DFT results

Within PBE0-D3(BJ)//ωB97X-D3(BJ), gaseous BH2(OiPr) (name: isopropoxyborane) (remark: not checked against measurements) is found to have a VIE of 10.75 eV and an adiabatic ionisation energy of 9.74 eV.

Within PBE0-D3(BJ)//ωB97X-D3(BJ), the gas-phase dissociative electron attachment e⁻ + HfCl3(dmp) → HfCl3 + dmp⁻ (dmp: 3-dimethylaminopropyl) (remark: not checked against measurements) is found to have a thermodynamic energy threshold E_thr at 0 K of 4.14 eV.

Within r2SCAN-D4//rev-vdW-DF2, solid Al(C14H22N5)(Me)2 (C14H22N5 has SMILES Cc1cc(C)n(CC[N-]CCn2nc(C)cc2C)n1) (P21/c molecular crystal with 4 formula units in the primitive unit cell) (remark: the same calculation in rev-vdW-DF2 missed its lab check on differences between like compounds) is found to have an E_sub (no ZPE or thermal corrections) of 134.9 kJ/mol, a subl. enthalpy (298 K, ΔE_static − 2RT approximation) of 130.0 kJ/mol and a D4 contribution to ΔE_sub (static) of 76.0 kJ/mol.

the prereaction complex for CH3CH2OH(g) + Si(O)(OSiH3)3(g) → CH3CHOH(g) + Si(OH)(OSiH3)3(g) (doublet; second reactant: a molecular model of a non-bridging oxygen, which is an Si-O radical; surface modeled: silica) was studied in ωB97X-D3(BJ), where its S − S(separated reactants) at 298 K and 1 bar equals -187.2 J/(mol K), its sum of Hirshfeld atomic charges Σq over the fragment from reactant 1 equals 0.17 e and its net spin population on the first reactant fragment equals 0.10.

Within r2SCAN+rVV10, the reaction Si-N + H2 → Si-H + H-N of one molecule with one Si-N bond in amorphous-phase Si3N4 (one bond chosen as representative, 1.75 Å long, coordination 4 N at the attacked Si and 3 Si at the leaving N, angles to the bond at that N 113° and 123°) (remark: barely checked against measurements; a learned potential made the glass; probably about 0.2 eV too low, to judge by coupled cluster on molecules; the attacked bond doesn't fully break) is found to have a reaction barrier measured from the free molecule and the empty glass of 2.42 eV and an activation energy relative to the molecule's lowest-energy state next to the bond of 1.46 eV.

Within one-shot HSE06 on r2SCAN+rVV10 orbitals and geometries, a free-standing (010) film of 6 cation layers cut from polar orthorhombic (Pca21) ZrO2 (polar axis c, with 1 H2O taken up on each face per 27 Å² cell) (remark: not checked against measurements; sensitive to the arrangement of H; the k-mesh can miss a band edge) is found to have an ionisation energy I (mean of top and bottom faces) of 7.63 eV, a depth of the conduction band minimum below the vacuum level, averaged over both faces of 2.00 eV and a theoretical VBM–CBM gap (counting any surface states) of 5.63 eV.

Within optB88-vdW//rev-vdW-DF2, the reaction MoCpN(CO)2* → MoCpN(CO)* + CO* on Mo(110) (remark: this method puts whole depositions too far uphill) is found to have a reaction energy for separately adsorbed reactants and products of 0.52 eV.

RhSi (Pnma) was studied in r2SCAN + defect scattering theory (remark: not checked against measurements; this defect holds the excess only below a site fraction of about 4e-11 at 400 °C; only the initial slope, as a whole at.% may add far less), where its dilute-limit residual resistivity increase per at.% of excess Si, off-stoichiometry accommodated by vacancies on the Rh sublattice equals 176 μΩ-cm.

Within CCSD(T)//ωB97X-D3(BJ), the dissociative (e,2e) reaction of gas-phase TeI4 leading to neutral TeI3 and the I⁺ ion (remark: not checked against measurements) is found to have a thermodynamic energy threshold E_thr at 0 K of 11.27 eV.

Within r²SCAN, an O atom (bonded to 2 In and 1 Ga; to 2 In, 1 Ga and 1 Zn without the defect; 2.99 Å from the defect) at an O vacancy (charge +2; the missing O was bonded to 3 In; nearest metals In at 2.5 Å, In at 2.5 Å, In at 2.5 Å, In at 3.3 Å and Zn at 3.4 Å) in In-Ga-Zn oxide (amorphous, 2:1:2 metal atomic ratio) (remark: not checked against measurements; a learned potential made the glass; includes a lasting rearrangement of the glass; without the cell's charged background, about 0.2 eV higher per unit of positive charge; with the core hole its sign may differ) is found to have an initial-state ΔBE(O 1s) vs. the O mean in the defect-free film of 0.38 eV and an O 1s binding energy shift in the initial-state approximation, relative to the same atom without the defect of 0.00 eV.

Within transition-state theory with Eckart tunneling on ωB97M-V//ωB97X-D3(BJ), the gas-phase protolysis Ir(MeCp)(chd) + CH3OH → Ir(CH3O)(chd) + MeCpH (MeCpH: 1-methylcyclopentadiene, chd: 1,3-cyclohexadiene) (remark: this method missed its lab check on rates) is found to have a decadic logarithm of the fraction of reactive collisions in the infinite-pressure limit at 100 °C of -26.0, a decadic logarithm of the fraction of reactive collisions in the infinite-pressure limit at 200 °C of -21.7, a decadic logarithm of the fraction of reactive collisions in the infinite-pressure limit at 300 °C of -18.8 and a decadic logarithm of the fraction of reactive collisions in the infinite-pressure limit at 400 °C of -16.8.

Within r²SCAN, a 180° domain wall of (100) orientation in HfO2 in its polar orthorhombic Pca2_1 structure (with the tetragonal pattern reversed and the polar layers in register, strained across the polar axis by 0% along a and +1.5% along b) (remark: not checked against measurements) is found to have an E_DW of 318.4 mJ/m², a collective domain-wall motion barrier (one step, O crossing the cation plane) of 24.4 mJ/m² and a polarization jump across the wall, with O passing through the cation plane of 139.5 μC/cm2.

the gas-phase protolysis Al(CH3CH(CH3)O)(CH3)2 + HCl → Al(CH3CH(CH3)O)(CH3)Cl + CH4 was studied in PBE0-D3(BJ)//ωB97X-D3(BJ) (remark: the same calculation in ωB97M-V missed its lab check on activation energies), where its activation enthalpy at 298 K relative to the separated reactants on the singlet surface equals -6.7 kJ/mol.

An O atom (bonded to 1 In, 1 Ga and 1 Zn at 1.82 to 2.17 Å) in In-Ga-Zn oxide (amorphous, 1:3:2 metal atomic ratio) (undefected host, quenched structure no. 1) was studied in HSE06 on r2SCAN geometries (remark: such values missed their lab check; a learned potential made the glass), where its ¹⁷O quadrupole coupling constant (C_Q) equals 5.55 MHz.

The reaction Mo(cht)(CO)3 → Mo(cht)(CO)2* + CO (Mo(cht)(CO)3 = tricarbonyl(cycloheptatriene)molybdenum) at a full inhibitor layer of butylphosphonic acid (bound by BuPO3H2 + OH* → PC4H10O3* + H2O; 3.4 per nm²) on non-crystalline SiO2 with 4.1 surface OH groups per square nanometer (supercell area 1.45 nm², p_gas = 10 Pa) was studied in transition-state theory on ωB97M-V//r2SCAN+rVV10 (remark: not checked against measurements; from a constrained structure, not a true saddle; one patch of a glass that a learned potential made; the final products' energy is unknown; the slab has a lower form; with estimated vibrations), where its log10 of the net rate per site in s⁻¹ at 150 °C, for this reaction in the absence of competing ones equals -31.4, its log10 of the net rate per site in s⁻¹ at 250 °C, for this reaction in the absence of competing ones equals -25.7 and its log10 of the net rate per site in s⁻¹ at 350 °C, for this reaction in the absence of competing ones equals -21.7.

Within r²SCAN, a Zn atom (neighbours O at 1.91, 1.99 and 2.00 Å; H at 1.62 Å; nearest metal In at 3.01 Å; 1.62 Å from the defect) at an O vacancy holding one H (charge -1; as H on metal; the missing O was bonded to 2 In and 1 Zn; nearest metals Ga at 1.1 Å, Zn at 1.8 Å, Zn at 2.0 Å, In at 3.3 Å and Zn at 3.4 Å) in In-Ga-Zn oxide (amorphous, 3:1:1 metal atomic ratio) (remark: such values missed their lab check; a learned potential made the glass; it may ionize in a larger cell; metals trap two of the electrons, and in HSE06 such forms are almost never as stable as charge +1) is found to have a C_Q(⁶⁷Zn) of 15.6 MHz and a η (EFG) of 0.47.

Within r2SCAN + T-matrix and Boltzmann transport, a vacancy on the O sublattice of ZnInGaO4 (R3m, rhombohedral) (ordered structure, O site coordinated by 3 Ga and 1 Zn, +2 charge state, electron-phonon scattering neglected, defect concentration 1×10²⁰ cm⁻³) (remark: this method missed its lab check on dopants that give free carriers; the defect's scattering is probably a little low; the change in the bonds probably reaches beyond the atoms calculated; the real, disordered material conducts heat much less well; a lower structure may have been missed; this charge state may not be the stable one) is found to have an average phonon-defect scattering rate at 0.5 THz of 0.035 ns⁻¹, an average phonon-defect scattering rate at 1 THz of 0.52 ns⁻¹, an average phonon-defect scattering rate at 1.5 THz of 2.6 ns⁻¹, an average phonon-defect scattering rate at 2 THz of 8.4 ns⁻¹, an average phonon-defect scattering rate at 3 THz of 68 ns⁻¹ and an average phonon-defect scattering rate at 4 THz of 85 ns⁻¹.

a substitutional fluorine impurity (F_O) in an amorphous oxide of In and Zn in the atomic ratio 1:5 (O site with Zn nearest neighbors at 1.95, 1.96, 1.96 and 2.01 Å before doping, E_C − E_F = 0, energies referred to ½F2 and ½O2) was studied in HSE06 (relaxed in HSE06) (remark: a learned potential made the glass; not checked against measurements; one site in one model), where its ΔE_f (charge +1) equals -0.81 eV.

A Sn_Ga center in CuAu-ordered Ga0.5Al0.5As (P-4m2, tetragonal) (atomically ordered alloy) was studied in r²SCAN, where its Q_Bader(Sn), q = +1 equals 0.87 e.

the aqueous equilibrium [PtCl4(OH)2]²⁻ + Cl⁻ + H⁺ ⇌ [PtCl5(OH)]²⁻ + H2O was studied in PBE0-D3(BJ)/SMD//B3LYP-D4 with 12 explicit outer waters (remark: not checked against measurements, and ωB97M-V/SMD's mean absolute error on binding constants is 1.8 log units), where its base-10 logarithm of the equilibrium constant at 25 °C equals 2.8.

Within GGA-PBEsol, Mn diffusion along the coincidence interface of Cu(111) with Si-terminated 3C-SiC(111) (13:9 surface unit cells, twist angle 13.9°, in-plane strain in SiC of -1.4% and -1.4%) (remark: the same calculation in r2SCAN missed its lab check; an idealized interface) is found to have an energy of Mn in the substitutional position above its ground-state configuration there of 0.00 eV and an energy difference between the substitutional Mn–vacancy pair on Cu sites and the most stable state of Mn there of 1.08 eV.

polar orthorhombic (Pca21) ZrO2 with Al on 6.25% of the cation sites and W on 3.12% of the cation sites (stress-free, one quasi-random Zr29Al2WO64 cell) was studied in r2SCAN+rVV10, where its average Bader charge of Al equals 2.60 e, its average Bader charge of Zr equals 2.69 e, its average Bader charge of W equals 3.14 e and its average Bader charge of O equals -1.35 e.

the reaction SiF3* → SiF2* + F* on Si-terminated hexagonal MoSi2(10-11) was studied in harmonic transition-state theory on RPBE//rev-vdW-DF2, where its log10 k_f(200 °C) in s⁻¹ equals 11.2, its log10 k_f(300 °C) in s⁻¹ equals 11.4, its log10 k_f(400 °C) in s⁻¹ equals 11.5 and its 300 °C reverse rate constant per site at unit coverages, log10(k/s⁻¹) equals 10.9.

Within rev-vdW-DF2, Ti(CH3CH(CH2)CH3)Cl3 adsorbed on Al-terminated γ-TiAl(110) is found to have a maximum Ti–Cl bond distance in the adsorbate of 2.50 Å.

Within PBEsol on rescaled r2SCAN geometries, the complex of an interstitial O atom and a substitutional P_Cu defect in Cu (Fm-3m, cubic) (108-atom host supercell, defects separated by 1.64 Å, no host atom adjacent to both, 4 copper atoms next to the oxygen) (remark: not checked against measurements) is found to have a pair binding energy (positive when binding is favorable) of 0.505 eV.

One triplet O2 molecule in amorphous SiOCN with 11% H (modelled as Si40O40N18C10H14) (at one cell's bottleneck, in a ring of 10 Si, 4 C and 6 O atoms, centred 1.34 Å from the nearest atom of the undisturbed glass, closest contact O to H 2.14 Å) was studied in r2SCAN+rVV10 (remark: not checked against measurements; the glass is a bond-switching model; the search can miss sites where the gas takes an electron or reacts; the barrier is only a lower bound for its path), where its E_a for permeation (highest transition state on the easiest route through the glass vs. the free gas) equals 0.46 eV, its diffusion activation energy E_D (maximum along the most favourable pathway through the glass, measured from the most stable site) equals 0.79 eV and its ZPE correction to the activation energy of permeation equals 0.04 eV.

Within DLPNO-CCSD(T)/CBS//B3LYP-D4 plus ωB97M-V/SMD solvation, acid hydrolysis of the Si–N bond in the silicon nitride cluster model SiF3-NHSiH3 by H3O⁺ in aqueous solution (3 additional explicit H₂O, etchant at 1 mol L⁻¹, associative reaction path) (remark: this method missed its lab check; no saddle was found, so a constrained structure stands in for it; probably too high, as the hydronium must stay beside the bond) is found to have a ΔG(TS3, Si–N cleavage) vs. separated reactants at 25 °C of 33.8 kJ/mol.

Within CCSD(T)//ωB97M-V, the gas-phase reaction PH2Cl → PH + HCl (remark: not checked against measurements; the products need a change of spin) is found to have an enthalpy of activation at 298 K (one step) of 285.2 kJ/mol.

Ta_2 cluster adsorbed on a freestanding MoS2 monolayer with a top-side S vacancy concentration of 1/16 (lowest-energy isomer identified, without surface reaction) was studied in r2SCAN+rVV10 (remark: this method missed its lab check; each separated part has a vacancy of its own; rests on an intact structure that is metastable against reacting with the surface; the flat form isn't level), where its energy gain per atom on clustering of isolated adatoms (positive if clustering is favorable) equals -0.51 eV and its adatom detachment energy (one atom, final state an isolated adatom) equals -1.02 eV.

Within r2SCAN with HSE06 band edges, interstitial Zn in rutile SnO2 (P42/mnm) (in the growth that favours it most, with chemical potentials relative to the elements of -0.48 eV for Zn) (remark: a lower state may be missing; not checked against measurements) is found to have a formation energy at the VBM for charge state +2 of -3.48 eV and a defect formation energy at mid-gap of -0.63 eV.

Within r2SCAN+rVV10//rev-vdW-DF2, the Mo2N(001) slab (β phase, Mo/N termination) with Mo(H2O)N adsorbed (remark: the same calculation in rev-vdW-DF2 missed its lab check) is found to have an E_f (vs. Mo(s), NH3(g), H2O(g), H2(g)) of 0.22 eV.

The reaction CoCp2 → Co(C5H5)* + C5H5* (CoCp2 = bis(cyclopentadienyl)cobalt) at a full inhibitor layer of bis(dimethylamino)dimethylsilane (bound by SiMe2(NMe2)2 → SiC6H17N2* + ½ H2; 0.7 per nm²) on clean Co(0001) surface (supercell area 1.47 nm², p_gas = 10 Pa) was studied in transition-state theory on r2SCAN+rVV10 (remark: not checked against measurements; from a constrained structure, not a true saddle; the inhibitors move aside, over an unknown barrier; with estimated vibrations), where its log10 of the net rate per site in s⁻¹ at 150 °C, for this reaction in the absence of competing ones equals 0.7, its log10 of the net rate per site in s⁻¹ at 250 °C, for this reaction in the absence of competing ones equals 0.3 and its log10 of the net rate per site in s⁻¹ at 350 °C, for this reaction in the absence of competing ones equals 0.1.